Calculated properties

orthorhombic KCO2H in Cmcm, orthorhombic (under biaxial strain of +2% in the (100) plane) was studied in mBJ, where its median optical transition energy equals 16.75 eV.